DFT results

Formula	Space group	Case	Theory	Remark	Result
Ge/InAs(110) (single adatom, bare surface)	-	-	transition-state theory on r2SCAN+rVV10	this method missed its lab check on barriers	rate constant k_hop(25 °C) per path, second easiest direction 0.018 s⁻¹; rate constant k_hop(100 °C) per path, second easiest direction 15 s⁻¹; rate constant k_hop(250 °C) per path, second easiest direction 34000 s⁻¹; rate constant k_hop(400 °C) per path, second easiest direction 2.4e+06 s⁻¹
hydroxylated monoclinic HfO₂(1̄11) with 2.3×10¹⁴ cm⁻² terminal and 2.3×10¹⁴ cm⁻² bridging OH groups	-	reaction O-Si(OEt)3* + H2O → O-Si(OH)(OEt)2* + EtOH (co-reactant's ligand exchange; following O-H* + Si(OEt)4 → O-Si(OEt)3* + EtOH; the grafted Si is bonded to two O of the surface), 1.31 nm² surface cell	transition-state theory on r2SCAN+rVV10	this method missed its lab check on barriers; a higher saddle may lie on the way; the barrier may be largely the molecule's release from another site	log10 of the number of barrier crossings per second per free site from the gas at 1 Torr, 400 °C -1.2; lg(k/s⁻¹), adsorbed state → TS, at 100 °C -10.0; lg(k/s⁻¹), adsorbed state → TS, at 200 °C -5.2; lg(k/s⁻¹), adsorbed state → TS, at 300 °C -2.0; lg(k/s⁻¹), adsorbed state → TS, at 400 °C 0.2
lattice diffusion of Cu in Rh	-	-	RPBE	the same calculation in r2SCAN missed its lab check	migration energy of the substitutional copper–rhodium vacancy complex 1.54 eV
ordered Hf₀.₅Zr₀.₅O₂	Pc	Sr_{Hf}-Ti_{Hf} pair, atomically ordered alloy, global-minimum geometry for each charge state q	HSE06	not checked against measurements	relaxation volume at charge -2, Fermi level at the top of the valence band 12.1 Å3; relaxation volume of the defect with charge -2, electron chemical potential at the CBM 8.6 Å3; dΔE_f/dε for (001) in-plane biaxial strain (positive in tension), q = -2, εF = 0 at the VBM -198 meV/%; dE_f/dε (uniaxial stress ∥ [100], tensile ε > 0, q = -2, EF = E_VBM) -38 meV/%
amorphous 1:1:2 indium-gallium-zinc oxide	-	Zn atom (bonded to 4 O; 3.12 Å from the defect) at an O vacancy with one H 3.1 Å away (charge -1; as H on metal; the missing O was bonded to 1 In, 1 Ga and 2 Zn; the metals nearest to the vacant site are In at 1.7 Å, In at 2.1 Å, Zn at 2.2 Å, Ga at 2.7 Å and Zn at 3.2 Å)	r2SCAN	not checked against measurements; a learned potential made the glass; metals trap two of the electrons, and in HSE06 such forms are almost never as stable as charge +1; includes a lasting rearrangement of the glass; without the cell's charged background, about 0.2 eV higher per unit of positive charge; with the core hole its sign may differ	initial-state Zn 1s core-level binding energy shift relative to the Zn average in the defect-free film -0.30 eV; Zn 1s binding energy shift without final-state effects, relative to the same atom in the absence of the defect 0.23 eV
amorphous 3:2:1 indium-gallium-zinc oxide	-	In atom (bonded to 5 O; 3.12 Å from the defect) at interstitial H (charge +1; as a hydroxyl; nearest metals Zn at 2.4 Å, Ga at 2.5 Å, Zn at 2.5 Å, In at 2.9 Å and In at 3.1 Å)	r2SCAN	such values missed their lab check, which had only other elements; a learned potential made the glass	¹¹⁵In quadrupolar coupling constant C_Q 147 MHz; asymmetry ηQ of the quadrupole coupling tensor 0.30
individual platinum atom adsorbed on the (111) surface of nickel under an equibiaxial compressive strain of 1.5%	-	-	transition-state theory on RPBE	not checked against measurements; only a scale, as the barrier is under 3 kT	hopping rate per path in the easiest direction at 25 °C 7.9e+10 s⁻¹; hopping rate per path in the easiest direction at 100 °C 1.4e+11 s⁻¹; hopping rate per path in the easiest direction at 250 °C 2.8e+11 s⁻¹; hopping rate per path in the easiest direction at 400 °C 4e+11 s⁻¹
hexagonal lanthanum(III) oxide	P3̄m1	Zr_{La}-Hᵢ pair, charge +2, on the O site with 4 La at 2.37 to 2.45 Å, atom: O with 1 H at 0.99 Å, 5 La at 2.54 to 2.96 Å and 2 O at 2.64 to 2.88 Å, 1.0 Å from the defect	r2SCAN ΔSCF	such values missed their lab check	O 1s core-level shift relative to the same site in the perfect crystal 2.43 eV; O 1s XPS chemical shift vs. the mean of all oxygen sites in the defect-free crystal 2.16 eV; initial-state component of the oxygen 1s XPS chemical shift, referenced to the same crystallographic site in the defect-free host 1.49 eV; screening contribution to the O 1s binding-energy shift with respect to the corresponding site in the pristine crystal 0.94 eV
amorphous Ga₂O₃	-	Ga atom (bonded to 4 O at 1.82 to 1.87 Å) (the lower in coupling of 2 such), quenched structure 5, no defects	HSE06 on r2SCAN geometries	such values missed their lab check; a learned potential made the glass	C_Q(⁷¹Ga) 7.9 MHz
Si cluster model SiH(SiH₃)₂-H undergoing Si-H oxidation by aqueous HO₂⁻	-	stepwise oxidation mechanism, 2 additional explicit waters, etchant concentration 1 mol/L	ωB97M-V/SMD//B3LYP-D4	this method missed its lab check; probably too high, as this functional overestimates saddles with a long O-O bond	effective activation Gibbs energy at 25 °C (maximum rise above the lowest preceding minimum, reactants included) 87.5 kJ mol⁻¹; common logarithm of the transition-state theory (TST) rate per bond per second in 1 molar etchant at 25 °C -2.5; log10 k_Eyring (second order, per bond, k in L mol⁻¹ s⁻¹, dilute limit, 25 °C) -2.5
elementary step CH₃OH* → CH₃* + OH* over Mo(110) at a (Cp) precoverage of 2.3 per nm²	-	surface cell area 1.75 nm²	RPBE//rev-vdW-DF2	not checked against measurements	surface reaction energy ΔE, each adsorbate in its own cell -1.42 eV
wurtzite aluminium nitride	-	Be_{Al}-Zn_{Al} pair, charge +1, spin 3/2, about Cs symmetry, nucleus: Be with 3 N at 1.69 to 1.77 Å, part of the defect, 2.56 Å from the atom with the most spin	HSE06	a lower, rearranged state exists; a state with opposed spins is lower; the ground state is unsure	site-projected net spin of p character (PAW sphere) -0.002 electrons
In-Zn-O in the amorphous phase (In:Zn at. ratio 2:1)	-	O atom (bonded to 3 In and 1 Zn at 1.95 to 2.26 Å), quenched structure 5, no defects	r2SCAN	such values missed their lab check; a learned potential made the glass	oxygen-17 quadrupolar coupling C_Q -2.14 MHz; asymmetry ηQ of the quadrupole coupling tensor 0.69
B diffusion along the coincidence interface of Rh(111) with N-terminated wurtzite AlN(000-1)	-	matched at 4:3 surface cells, rotated by 30°, AlN strained by -0.1% and -0.1%	RPBE	the same calculation in r2SCAN missed its lab check; an idealized interface	segregation energy from the Rh lattice interior, most stable bulk site as reference (negative = stable segregation) -0.35 eV
amorphous In-Ga-Zn oxide (In:Ga:Zn = 2:3:1)	-	O atom (bonded to 1 In and 3 Ga; 3.56 Å from the defect) at an O vacancy (charge +2; the missing O was bonded to 2 In and 2 Ga; nearest metals Ga at 2.2 Å, In at 2.4 Å, In at 2.5 Å, Ga at 3.0 Å and Ga at 3.3 Å)	r2SCAN	such values missed their lab check; a learned potential made the glass	oxygen-17 quadrupolar coupling C_Q 4.40 MHz; asymmetry ηQ of the quadrupole coupling tensor 0.08
SrHfO₃ perovskite with 2 Na on Sr sites and 1 oxygen vacancy per 8 f.u.	-	cell relaxed to zero stress, most favorable configuration found, in space group Pm, pseudocubic coordinate system with a ≤ b ≤ c	LDA	the same calculation in r2SCAN+rVV10 missed its lab check	soft-mode frequency along the a axis 78 cm^-1; frequency of the soft mode polarized along b 208 cm^-1; soft phonon frequency for polarization along c 94 cm^-1; soft-mode fraction of the ionic dielectric constant along a 0.19; Δε_soft/ε_ion along b 0.16; proportion of the ionic dielectric response along c arising from the soft phonon 0.11
Ga-Zn-O in the amorphous phase (Ga:Zn at. ratio 1:5)	-	O atom (neighbours Zn at 1.95 Å (which has 4 O), Zn at 1.97 Å (4 O), Zn at 1.98 Å (4 O), Zn at 1.99 Å (4 O)), quenched, defect-free, sample ID 4, 1 eV broadening applied, energy calibrant: measured ZnO peak	r2SCAN with half a core hole	not checked against measurements; a learned potential made the glass	O K-edge absorption intensity at the top of peak 1 of 3 (as a cross section) 1.08 Mb; O K-edge absorption cross section at the 2nd of 3 peaks 0.52 Mb; O K-edge XANES intensity at the top of peak 3 of 3 (as a cross section) 0.49 Mb
reaction ScCp2Cl* → Sc(cyclo[CCHCHCHCH])CpCl* + H* on Al/Sc-terminated Al3Sc(111) precovered with 2.5 (Cp) per nm²	-	surface cell area 2.03 nm²	harmonic transition-state theory on r2SCAN+rVV10//rev-vdW-DF2	the same calculation in rev-vdW-DF2 missed its lab check on clean surfaces' barriers; an adsorbed state may be short-lived; the surface itself rearranges; may be too fast, as any rise to the separated fragments isn't counted	lg(k_fwd/s⁻¹) at 200 °C 0.8; lg(k_fwd/s⁻¹) at 300 °C 2.7; lg(k_fwd/s⁻¹) at 400 °C 4.1
the gas-phase dissociation PtCpMe3⁺ → PtCpMe2⁺ + CH3	-	-	ωB97M-V//ωB97X-D3(BJ)	not checked against measurements	dissociation energy (T = 0 K) 1.48 eV
In-Ga-O in the amorphous phase (In:Ga at. ratio 1:1)	-	Ga atom (bonded to 4 O; 3.22 Å from the defect) at an O vacancy holding one H (charge -1; as H on metal; the missing O was bonded to 1 In and 2 Ga; nearest metals Ga at 1.6 Å, Ga at 1.6 Å, In at 2.3 Å, In at 3.4 Å and Ga at 3.6 Å)	r2SCAN	not checked against measurements; a learned potential made the glass; metals trap two of the electrons, and in HSE06 such forms are almost never as stable as charge +1; without the cell's charged background, about 0.2 eV higher per unit of positive charge; with the core hole its sign may differ	initial-state Ga 1s core-level binding energy shift relative to the Ga average in the defect-free film -0.05 eV; Ga 1s binding energy shift without final-state effects, relative to the same atom in the absence of the defect -0.11 eV
reaction AlCpCl* → Al(Cp)* + Cl* on Al/Co-terminated CoAl(110)	-	-	harmonic transition-state theory on optB88-vdW//rev-vdW-DF2	the same calculation in rev-vdW-DF2 missed its lab check on barriers; an adsorbate's ring lies on the surface, and has nearly left its metal	lg(k_fwd/s⁻¹) at 200 °C 3.0; lg(k_fwd/s⁻¹) at 300 °C 4.6; lg(k_fwd/s⁻¹) at 400 °C 5.8
3C-carborundum	F4̄3m	Fe_{C}, charge state +3, 3 unpaired electrons, off-site Fe resembling a vacancy-interstitial pair, free-carrier scattering neglected, defect concentration 1 × 10²⁰ cm⁻³, 300 K, RTA	PBEsol (partly with r2SCAN force constants) + T-matrix and Boltzmann transport	the same calculation in r2SCAN missed its lab check on dopants that give free carriers; the defect's scattering is probably a little low; leaves out scattering by the defect's spin or reorientation; may not be converged in the phonon mesh; from a small supercell, whose images affect the defect strongly	phonon frequency at 50% cumulative lattice thermal conductivity 1.8 THz; mean free path below which phonons carry 50% of the heat 3200 nm
bare TiN(100)	-	ordered monolayer of the amine C4H11N (R-NH2 → RNH2*, R = butyl), 4.48 molecules per nm², 2 per cell	r2SCAN+rVV10 on rev-vdW-DF2 geometries	this kind of calculation missed its lab check; such changes were mostly too negative	work function difference (coated minus uncoated) -1.80 eV
TaSi2	P6222	Pd on Si's site, rich limits set by the pure elements or spontaneous vacancies, ignoring other compounds	RPBE on r2SCAN geometries	not checked against measurements	defect formation energy of dissolved Pd, Ta-rich chemical potentials, bulk Pd reference -0.10 eV; defect formation energy of dissolved Pd, Si-rich chemical potentials, bulk Pd reference 0.57 eV
bare Cu(111)	-	surface Cu atom (bonded to H and 9 Cu, and to O of the adsorbate; 0.2 Å above the adsorbate-free surface's top heavy atom) beside the adsorbed product of the step OH* → O* + H* (earlier: OH is adsorbed alone), coverage 1.14 per nm²	RPBE ΔSCF on r2SCAN+rVV10 geometries	the product may have lower forms	Cu 2p3/2 core-level binding energy (CLBE, Fermi-level reference, aligned to one measured peak) 932.50 eV; binding energy offset of the copper 2p3/2 photoemission peak from the substrate's own peak -0.31 eV
C atom in an interstitial position near the boundary between nitrided SiO₂ and 4H-SiC polar faces	-	1.8 Å into the amorphous SiO2 from interface 1, the Si face, (0001), of 4H-SiC against nitrided SiO2, bonded to 1 C + 1 H at charge +2, bonded to 1 C + 2 Si at charge -2, Fermi level at the VBM of 4H-SiC, against graphite	r2SCAN	one site in one model; not checked against measurements	defect formation energy in charge state -1 2.90 eV
Al-N bond breaking by OH⁻(aq) in AlN modeled as an Al(OH)₂(H₂O)-NH₂ cluster	-	extra explicit H2O: 3, etchant: 1 mol/L, reaction type: hydrolysis	ωB97M-V/SMD//B3LYP-D4	this method missed its lab check; the metal has fewer neighbors than in many solids, so may react far more easily than its film; the metal may hold too few waters; ωB97M-V's barriers on metals are below measured ones	in vacuo electronic energy contribution to the free energy of activation at 25 °C 42.1 kJ mol⁻¹; continuum solvation correction ΔΔG_solv to the free-energy barrier at 25 °C -25.4 kJ mol⁻¹; ZPE correction to the activation free energy at 25 °C -8.2 kJ mol⁻¹; finite-temperature enthalpy correction to the Gibbs free energy barrier (without ZPVE) at 25 °C 2.4 kJ mol⁻¹; ΔG‡ − ΔH‡ at 25 °C (entropic term, −TΔS‡) -7.0 kJ mol⁻¹
aqueous cleavage of the Ge-Ge bond of Ge(OH)₃-GeH₃ (a cluster model of germanium) by F⁻ with NH₄⁺	-	explicit solvation by 3 extra waters, 1 molar etchant in preassociated form, associative channel	ωB97M-V/C-PCM//B3LYP-D4	this method missed its lab check; the change with temperature is unreliable; ωB97M-V's barriers for Ge and SiGe are far above those from measured etch rates	log10 of the reaction rate per bond in 1/s from the Eyring equation at 80 °C with the preassociated etchant complex at 1 M -6.9
amorphous In-Ga-Zn oxide (In:Ga:Zn = 3:1:2)	-	O atom (bonded to 2 In and 2 Zn; 2.97 Å from the defect) at interstitial H (charge -1; as a hydroxyl; nearest metals In at 2.5 Å, In at 2.6 Å, Zn at 2.6 Å, Zn at 2.7 Å and Zn at 2.7 Å)	LAK on r2SCAN geometries	such values missed their lab check; a learned potential made the glass; metals trap two of the electrons, and in HSE06 such forms are almost never as stable as charge +1; includes a lasting rearrangement of the glass	oxygen-17 quadrupolar coupling C_Q -2.67 MHz
luzonite-type Ga₀.₇₅Al₀.₂₅As	-	Be_{Al}, ordered phase of the alloy	HSE06	not checked against measurements	maximum stable charge state 0.00 e; lowest charge state that is stable -1 e
cubic ordered Ga₀.₂₅Al₀.₇₅P	P4̄3m	Agᵢ, ordered phase of the alloy	DD-RSH-CAM	-	nearest-neighbour distance dNN of Ag (neighbour: P), charge +1 2.48 Å; nearest-neighbour distance dNN of Ag (neighbour: P), charge -1 2.34 Å
theta-aluminium oxide	-	Ga_{Al}-Hᵢ pair, defect charge -1, C1 point symmetry	HSE06 at r2SCAN's lattice	-	interatomic distance d_H–Al from the defect H, averaged over 2 adjacent Al atoms 1.617 Å